HSE06 gives Ta on the Hf site (Ta_{Hf}) in HfO2 (Pca21) (charge -1, spin 1, about C1 symmetry, nucleus: O with 3 Hf at 2.11 to 2.22 Å and 1 Ta at 2.19 Å, 2.19 Å from the atom with the most spin) (remark: the electron may be partly the host's own) a smallest-magnitude principal value of the ¹⁷O hyperfine tensor of 0.33 MHz, an oxygen-17 hyperfine interaction tensor eigenvalue with the middle absolute value of -3.13 MHz, a largest-magnitude principal value of the ¹⁷O hyperfine tensor of 4.92 MHz and a core contribution to the ¹⁷O Fermi contact term of 1.43 MHz.